Simulation summary

beta-Si3N4, platinum interstitial, charge -1, spin 1/2, about C3h symmetry, nucleus: N with 3 Si at 1.72 to 1.76 Å, 2.93 Å from the atom with the most spin, mean of 6 alike by hybrid DFT (HSE06) (remark: this charge is never the stable one) -> p-projected spin magnetization within the atom's PAW sphere 0.017 electrons